Simulation summary

crystal, symmetry, method, remark, result
Cd3Be2S4Se, R3m, PBEsol, doubtful, average ε∞ 6.523; directionally averaged long-wavelength refractive index 2.554
Ba3CdN2O, P4/mmm, HSE06, -, elastic stiffness coefficient c33 147.5 GPa; elastic stiffness coefficient c44 24.80 GPa; Hill-averaged Poisson ratio 0.284; longitudinal sound velocity vl (polycrystalline) 4.145 km/s; transverse wave speed cT in a polycrystalline solid 2.277 km/s; ΘD (elastic) 265.3 K
HfZr2O6, P-31m, MACE-MPA-0+D3(BJ) (machine-learned potential), -, elastic stiffness coefficient c44 128.1 GPa; Hill-averaged Poisson ratio 0.294; longitudinal sound velocity vl (polycrystalline) 7.016 km/s; transverse wave speed cT in a polycrystalline solid 3.792 km/s; ΘD (elastic) 541.1 K
CaPdAuGa, R3m, PET-OMAD-S (machine-learned potential), -, elastic stiffness coefficient c44 19.37 GPa; Hill-averaged Poisson ratio 0.312; longitudinal sound velocity vl (polycrystalline) 3.247 km/s; transverse wave speed cT in a polycrystalline solid 1.698 km/s; ΘD (elastic) 207.8 K
ordered Mg0.5Zn0.5IrGa, P-3m1, r2SCAN+SOC, -, formation energy -0.4 eV atom⁻¹
PtF2Br2, Cmmm, rVV10, -, volume per atom 19 Å³/atom
CsReCl6, R-3, r2SCAN+D3(BJ)-ATM, -, formation energy -1.3 eV atom⁻¹
InGa5As6, Pmm2, PBEsol, -, computed band-gap energy 0.1 eV